DFT results

compound  case  theory  remark  ΔE_ads (negative means binding) [eV]
Si2Cl6 on 4H-polytype SiC(0001) whose top Si atoms each carry one OH  coverage 1.02 per nm², intact  rev-vdW-DF2//r2SCAN+rVV10  not checked against measurements; an idealized termination  -0.42